Calculated properties

zinc-blende BeS (space group F-43m), +2% biaxial strain in the (111) plane by LDA → calculated energy gap 2.88 eV; vs expt.: unstrained BeS (F-43m): band gap 5.5 eV
rhombohedral perovskite lanthanum gallate, under an applied pressure of 5 GPa by MS2 → calculated energy gap 4.20 eV; vs expt.: LaGaO3 (orthorhombic perovskite, Pnma) at ambient pressure: band gap 4.4 eV
Cs4TeSe (space group P4/mmm) by vdW-DF3-opt2 → calculated energy gap 1.55 eV
Zn5S3SeTe (space group Imm2) by revPBE0+SOC → calculated energy gap 2.54 eV